GFN1-xTB (tight binding) gives AlB7As8 (Imm2, #44) (remark: doubtful: it relaxed to a cell whose proportions differ from the given one's by over 8%; without LO-TO splitting) a top optical phonon of 1059 cm⁻¹. r²SCAN gives Sr2HgB2O6 (R-3m, #166) (ε_biax = -1% in the (0001) plane) an energy relative to the unstrained cell of 2.282 meV/atom and a mean in-plane stress, positive in tension of -2.540 GPa.